DFT results

## LiHfAl₆ in P4/mmm, #123, (111) surface plane
r2SCAN results
work function: 4.12 eV

## KTa₂S₄ in Imm2, #44, (010) surface plane
r2SCAN+rVV10 results
work function: 0.83 eV

## Nb3Pd in Cmmm, (112) surface
r2SCAN results
work function: 4.47 eV

## Hf₅Ir₃ in P6₁22, #178, (0001) surface plane
r2SCAN results
work function: 3.54 eV

## PdRh₂Nb₄Te₁₂ in C2/m, #12, (401̄) surface plane
r2SCAN+rVV10 results
work function: 4.89 eV

## L12 ScRh₃, (211) surface plane
r2SCAN+rVV10 results
work function: 4.20 eV

## CsWN₂ in Fd3̄m, #227, (111) surface plane
r2SCAN results
work function: 1.74 eV

## YCu₂P₂ in P3̄m1, #164, (0001) surface plane
r2SCAN results
work function: 5.28 eV